DFT results

Compound, Case, Functional, Remark, r_min(Ru–Ir) measured from the solute [Å], Bader charge on the Ru solute atom [e], Hirshfeld magnetic moment on the Ru solute atom [μ_B], Atomic volume of the Ru solute (Voronoi) [Å³]
"Ru-segregated Ir(111)/wz-AlN(000-1) coincidence interface, N-terminated", "most stable site, one solute atom per 0.77 nm², matched at 4:3 surface cells, rotated by 30°, AlN strained by 1% and 1%", r²SCAN, "an idealized interface, with no sites tried inside the AlN", 2.62, 0.39, 0.00, 13.8